Simulation summary

lanthanum iodide LaI3 (Cmcm), sheet, 1 ML; HSE06+D3(BJ); ionization potential 6.64 eV
Ta3Cu2AuZn6 (Cmmm); PBEsol; density of states within about 0.4 eV of the Fermi level 0.363 states/eV per atom; shear modulus (Hill average) 63.10 GPa; Young's modulus (Hill average) 166.8 GPa; highest zone-centre vibration of the computed cell 215.7 cm⁻¹; energy of mixing from TaCuZn2 and TaAuZn2 in the P4/mmm structure 0.114 meV/atom; Poisson's ratio (Hill average) 0.322